Calculated properties

compound	space group	case	theory	remark	computed band gap [eV]
Ga<sub>3</sub>Ge<sub>2</sub>O<sub>14</sub>Sr<sub>3</sub>Ta	P321, trigonal	biaxially strained by +2% in the (0001) plane	HSE06	-	5.25
AlAs<sub>3</sub>BIn	Pm, monoclinic	Pm ordering, 56% unlike pairs	HSE06	-	0.52
GaIn<sub>3</sub>S<sub>2</sub>Te<sub>2</sub>	F222, orthorhombic	-	HSE06	-	0.41
La4PdIrSn8	Cm	-	vdW-DF-cx	-	0.00
Ba<sub>3</sub>Mg<sub>2</sub>O<sub>14</sub>Si<sub>4</sub>Sr	Cm, monoclinic	-	B1WC	-	6.08
MgSe<sub>3</sub>TeZn<sub>3</sub>	Cm, monoclinic	-	PBE0	-	2.70
AlFSe	C2/m, monoclinic	-	HSE06+D3(BJ)	-	4.48
Mo<sub>3</sub>Se<sub>4</sub>Te<sub>2</sub>	P3m1, trigonal	under 2 GPa pressure	TASK	-	0.60
TiHf2TaSi4	Pmmm	+1.5% uniaxial strain along [100]	PBEsol	-	0.00
CoCuTi	I4mm, tetragonal	+2.4% biaxial strain in (001), no Poisson relaxation	r2SCAN-L	-	0.00
AuBa<sub>4</sub>PdSr<sub>6</sub>	Pmmm, orthorhombic	-	BEEF-vdW	-	0.00
B<sub>3</sub>N<sub>4</sub>Sb	Cm, monoclinic	constrained to the AlB<sub>3</sub>N<sub>4</sub> lattice	HSE06	-	1.03
SnTaO3	C2	-0.8% biaxial strain in the (100) plane	r2SCANh	doubtful	0.39
AcLi<sub>2</sub>NaP<sub>2</sub>	P-3m1, trigonal	-	PBEsol	-	0.81
Pb2SnSiSb4	I-4	-	sX-LDA	-	0.00
Al<sub>3</sub>As<sub>3</sub>GaP	P3m1, trigonal	-	r2SCAN+D3(BJ)	-	1.72